First-principles data

When an isolated pair of neutral K and Lu atoms (lowest electronic state found, classical scattering by the repulsive part of the potential, by centre-of-mass energy) is calculated with scalar-relativistic LDA (remark: not checked against measurements), the momentum-transfer cross section at 100 eV is 4.25 Å², the momentum-transfer cross section at 300 eV is 2.57 Å², the momentum-transfer cross section at 1000 eV is 1.38 Å² and the momentum-transfer cross section at 3000 eV is 0.721 Å².
We ran RPBE//r2SCAN+rVV10 on the reaction 2 N(surface) + 3/2 O2(g) → 3 O(surface) + N2(g) on rearranged form of bare β-Si3N4(0001), after replacing 2 N by 3 O at 2.7 places per nm² (in-plane supercell area: 1.50 nm2) (remark: not checked against measurements; a rebuilt layer, which a real surface needn't reach; its edge-sharing tetrahedra may be unusually reactive) and found that its coverage-averaged reaction energy, 0 → this coverage is -10.21 eV.
We ran r2SCAN-D4//ωB97X-D3(BJ) on gaseous SnH3(NH2) (name: amidotrihydridotin) (remark: not checked against measurements; the ion is at best metastable) and found that its adiabatic electron affinity (AEA) is -0.11 eV and its first VDE of the corresponding monoanion is 0.99 eV.
When the vacancy-hydrogen pair (Va(Si)–H(i)) in alpha-quartz SiO2 [P3_221] (charge +1, C1 symmetry, local vibrational mode: the 3rd highest of 3 found about its light atoms, in a phonon gap) is calculated with RPBE at r2SCAN's lattice (remark: its lab check passed, but had no case like this; further local modes may be missing; may depend on the cell's size and k-points), the ω_harm is 942 1/cm.
We ran r2SCAN with a full core hole on an O atom (neighbours Ga at 1.83 Å (which has 4 O), In at 2.06 Å (5 O), Zn at 2.19 Å (5 O)) in a-InGaZnO (In:Ga:Zn = 1:2:1) (melt-quench model no. 2, without defects, 1 eV smearing, energy calibration from the experimental ZnO peak position) (remark: such values missed their lab check; a learned potential made the glass) and found that its rising-edge energy at 0.25 Mb in the O K-edge absorption spectrum is 531.14 eV, its center of mass of the O K-edge XAS spectrum between 528 and 548 eV is 538.42 eV, its X-ray absorption peak energy E_p (O K edge, 1st of 4 peaks) is 533.4 eV, its O K-edge XAS peak position (peak 2 of 4) is 536.3 eV, its oxygen K-edge NEXAFS peak position (3rd peak out of 4) is 538.6 eV and its O K-edge XANES peak energy (peak 4 of 4) is 542.2 eV.
When the gas-phase dissociative electron attachment e⁻ + ZnCl2(NHMe2) → ZnCl(NHMe2)⁻ (as loosely held pieces) + Cl is calculated with B2GP-PLYP-D3(BJ)//ωB97X-D3(BJ) (remark: not checked against measurements), the 0 K thermochemical threshold energy is 2.96 eV.
When lithium-site ruthenium in ferroelectric TaLiO3 [R3c] (growth conditions chosen to minimise the dopant's formation energy, chemical potentials of 0 eV (Ru) and -2.96 eV (Li) referenced to the elements) is calculated with r2SCAN with HSE06 band edges + a polaron self-interaction correction (remark: not checked against measurements), the charge-state 0 formation energy (E_F at the VB maximum) is 2.55 eV.
We ran r2SCAN ΔSCF on r2SCAN+rVV10 geometries on a Ti atom (bonded to 4 Cl, and to 2 O of the surface) of intact adsorbed TiCl4 on amorphous Al2O3 with a surface OH density of 7.2 nm⁻² (at a coverage of 0.90/nm²) (remark: not checked against measurements; one small patch, and a learned potential made the glass; the surface is metastable, as it has a lower form; less sure for a transition metal in a compound) and found that its Ti 2p3/2 BE shift, initial-state part (reference: Ti bonded to 4 Cl in gas-phase TiCl4) is -0.41 eV.